Calculated properties

Crystal; Symmetry; Method; Mean atomic volume [Å³ per atom]
Al3P2As; Imm2; PET-MAD-S 1.6 (machine-learned potential); 21.3
ordered Mg0.5Cd0.5S; No. 156; PET-MAD-S 1.6+D3(BJ) (machine-learned potential); 23.6